Q: What does PBE+D3(BJ) give for an atomically thin sheet of HfTaSe2Te2 [No. 6] (1 ML) (remark: doubtful)?
A: The work function φ is 4.4 eV.